DFT results

Compound & Space group & Case & Method & Remark & Surface formation energy [J m⁻²] \\
\hline
Z-phase CrTaN & - & (100) slab, 4.5 Å thick film & r2SCAN & doubtful: it includes the strain energy of another functional's geometry & 2.98 \\
intermetallic Y$_{4}$CuIn & P2$_{1}$/m & (010) slab, 3.5 Å thick film & HSE06 & doubtful: it includes the strain energy of another functional's geometry & 1.15 \\
NaAg2AsO4 & I-42m & (100) facet, 7.4 Å film & LDA & doubtful: it includes the strain energy of another functional's geometry & 0.79 \\
ruthenium monoboride (RuB) & I4$_{1}$md & (110) slab, 5.0 Å thick film & HSE06 & doubtful: it includes the strain energy of another functional's geometry & 3.43 \\